r2SCAN-L run on WPt4 [I4/m, no. 87] (remark: doubtful: it includes the strain energy of another functional's geometry) finished: energy of formation = -0.23 eV/atom
DFT-PBEsol run on MoWO6 [P3, no. 143], SL with (m, n) = (1, 1) finished: energy of formation = -2.03 eV/atom